α-cristobalite SiO2(101) with 4.9 single silanols per nm², band of the free N-H stretch of hydrogen-bonded NH2 bonded to Mo (one mode per cell) at the reacting site after the step O-MoOCl3* + NH3 → O-MoOCl2(NH2)* + HCl (earlier: MoOCl4 binds at O-H and loses Cl as HCl), 1.6 nm² cell by DFT (PBEsol) (remark: such values missed their lab check in r2SCAN+rVV10; the product may have lower forms) → band position (harmonic approximation) 3455 1/cm